First-principles data

RPBE ΔSCF on r2SCAN+rVV10 geometries run on distorted cubic TaN(100) without adsorbates, surface Ta atom (bonded to 5 N, and to Si of the adsorbate; 0.6 Å below the adsorbate-free surface's top heavy atom) beside reacted SiHCl3 (split into Cl2HSi (on Ta) and Cl (on Ta)), surface coverage 0.65 nm⁻² (remark: its lab check passed, but had no case like this; the thin slab distorts; the surface is metastable, as it has a lower form; the slab is probably too thin, so it may be 0.4 eV off; other products may be lower) finished: Ta 4f7/2 CLS relative to the substrate component = -0.42 eV